First-principles data

Cs4AsI in Pmn21
functional: r2SCAN+rVV10
calculated band gap: 0.38 eV

tetragonal potassium tetrafluoroaurate in No. 140
functional: QSGW
calculated band gap: 8.64 eV

Sr2MnVO6 in Fm-3m
functional: DFT-r2SCAN
calculated band gap: 0.00 eV

orthorhombic CaCuIn₂ in No. 63
functional: DFT-PBE
calculated band gap: 0.00 eV